DFT results

crystal & case & functional & remark & result \\
\hline
HfCp(NMe2)3 adsorbed on a free monolayer of MoS2 & molecularly adsorbed at 0.72 per nm² & ωB97M-V//r2SCAN+rVV10 & not checked against measurements & adsorption energy, negative when adsorption is favourable -0.91 eV \\
CoCp(CO)2 adsorbed on hydroxylated monoclinic ZrO2(-111), with 4.5 bridging OH per nm² & molecularly adsorbed at 0.75 per nm² & ωB97M-V//r2SCAN+rVV10 & not checked against measurements & adsorption energy, negative when adsorption is favourable -0.93 eV \\
HI on the Si-terminated IrSi(011) surface (axes b < a < c) & - & RPBE//rev-vdW-DF2 & the same calculation in rev-vdW-DF2 missed its lab check; some starts fell apart, so it may be short-lived & surface binding energy of the adsorbate, Eb (negative if bound) 0.12 eV \\
HfCp2Cl2 adsorbed on bare θ-TaN(0001), ending in Ta & molecularly adsorbed at 1.12 per nm² & r2SCAN+rVV10 & this method missed its lab check; partly dissociated, with a bond stretched by over 18%; the surface is metastable, as it has a lower form; at best metastable, as a reacted form is lower in r2SCAN+rVV10 & adsorption energy, negative when adsorption is favourable -3.36 eV \\
MeSO3H adsorbed on Mo(110), with half a layer of O in threefold hollows (2×1) & molecularly adsorbed at 0.89 per nm² & rev-vdW-DF2 & not checked against measurements; at best metastable, as a reacted form is lower in r2SCAN+rVV10 & adsorption energy, negative when adsorption is favourable -1.09 eV \\
adsorbed CH3CHCH2 on W(110) & - & RPBE//rev-vdW-DF2 & the same calculation in rev-vdW-DF2 missed its lab check & surface binding energy of the adsorbate, Eb (negative if bound) -0.84 eV; E_form using CH4 gas and H2 gas as references 2.19 eV \\
EtOH adsorbed on fluorinated β-Ga2O3(010), with 2.9 terminal F and 8.7 bridging F per nm² & molecularly adsorbed at 0.73 per nm² & HSE06-D3//r2SCAN+rVV10 & not checked against measurements; the surface is metastable, as it has a lower form & adsorption energy, negative when adsorption is favourable -1.81 eV \\
iPrOH adsorbed on α-quartz SiO2(0001) with 9.7 geminal silanols per nm² & molecularly adsorbed at 0.70 per nm² & rev-vdW-DF2//r2SCAN+rVV10 & the same calculation in r2SCAN+rVV10 missed its lab check & adsorption energy, negative when adsorption is favourable -0.71 eV \\